Simulation summary

We ran r²SCAN on a Ta atom (bonded to 2 O at 2.07 to 2.11 Å, 4 N at 2.12 to 2.52 Å and 1 Ta at 2.78 Å; bonded to the added O; in the electrode's outer plane) at O on N's site (in the electrode's outer plane) in a stack of monoclinic HfO2(001) between TaN(001) electrodes (remark: one small model of the interface; the stack has a lower, rebuilt form) and found that its q<sub>Bader</sub>(Ta) in the ground state is 2.17 e.
When Ta on Sc's site at the superlattice intrinsic stacking fault on (111) in Al3Sc (Pm-3m) (with a shift of 1/3[-1-12]) is calculated with r²SCAN, the Q<sub>Bader</sub>(Ta), site nearest the fault plane is -0.62 e, the nearest-neighbor distance of Ta on the site nearest the fault plane is 2.823 angstrom, the Bader charge of Ta far from the fault is -0.65 e, the shortest bond length of Ta in the bulk-like region away from the fault is 2.858 angstrom and the defect relaxation volume away from the fault, in the bulk-like region is -7.6 Å³.
We ran r2SCAN on r2SCAN+rVV10 geometries on a Ta atom (bonded to 5 Cl, and to O of the surface) of intact adsorbed TaCl5 on bare a-InGaZnO<sub>4</sub> (adsorbed at an areal density of 0.86/nm²) (remark: one small patch, and a learned potential made the glass; partly dissociated, with a bond stretched by over 18%; a bond of the surface opens) and found that its ground-state q<sub>Bader</sub>(Ta) is 2.59 e.
We ran r²SCAN on Ta on W's site in amorphous WN (mean over sites) (remark: a learned potential made the glass) and found that its net Bader charge of Ta is 1.88 e, its volume enclosed by the zero-flux surfaces around Ta is 12.3 Å³, its magnetic moment of Ta is 0.0 μ_B and its NN distance around Ta is 2.05 angstrom.
We ran r2SCAN on r2SCAN+rVV10 geometries on a surface Ta atom (bonded to 5 N, and to N and Si of the adsorbate; 0.4 Å below the adsorbate-free surface's top heavy atom) beside reacted SiH3(NiPr2) (split into C6H16NSi (on N and Ta) and H (on Ta)) on bare cubic TaN(100), distorted (coverage 0.65 per nm²) (remark: the thin slab distorts; the surface is metastable, as it has a lower form; other products may be lower) and found that its ground-state q<sub>Bader</sub>(Ta) is 1.71 e and its Q<sub>Bader</sub> of Ta (final state, incl. core-hole charge) is 1.18 e.
We ran r2SCAN+rVV10 on single Ta atom on freestanding pristine monolayer 1T-ZrS<sub>2</sub> (at the relaxed adatom position) and found that its net Bader charge of Ta is 1.19 e, its site-projected moment of Ta (Hirshfeld scheme) is 0.39 μ_B, its total spin magnetic moment is 1 μ_B, its minimum Ta–S distance is 2.32 angstrom and its minimum Ta–Zr distance is 2.99 angstrom.
When a Ta atom (bonded to 5 Cl, and to O of the surface) of intact adsorbed TaCl5 on hydroxylated α-Al2O3(0001), with 15.3 bridging OH per nm² (coverage 0.73 per nm²) is calculated with r2SCAN on r2SCAN+rVV10 geometries (remark: a bond of the surface opens; less sure, as electrons probably drifted into a level that the hole pulls down), the Q<sub>Bader</sub> of Ta (final state, incl. core-hole charge) is 2.32 e and the increase in the adsorbate's Bader electron population with the core hole (an overestimate of the charge transfer) is 0.38.
We ran r²SCAN on Ta on Ru's site at the top of the slip by [001] on (110) in RuAl (Pm-3m) (remark: this method probably overstates the magnetism) and found that its Q<sub>Bader</sub>(Ta), site nearest the fault plane is 0.69 e, its nearest-neighbor distance of Ta on the site nearest the fault plane is 2.607 angstrom, its Bader charge of Ta far from the fault is 0.83 e and its shortest bond length of Ta in the bulk-like region away from the fault is 2.753 angstrom.